{"formula": "monoclinic SbSO4F", "sg": "Cc", "case": "element: Sb", "xc": "r²SCAN", "range of ¹²¹Sb isomer shifts across sites [mm/s]": 0.00, "quadrupole coupling eQV_zz of ¹²¹Sb [mm/s]": 17.53}